First-principles data

| Compound | System | Method | Remark | Electric quadrupole coupling constant C_Q of the O-17 nucleus [MHz] |
|---|---|---|---|---|
| amorphous In-Ga oxide (In:Ga = 1:5) | O atom (bonded to 1 In and 2 Ga at 1.83 to 2.10 Å), defect-free, quenched sample 5 | HSE06 on r²SCAN geometries | such values missed their lab check; a learned potential made the glass | 5.30 |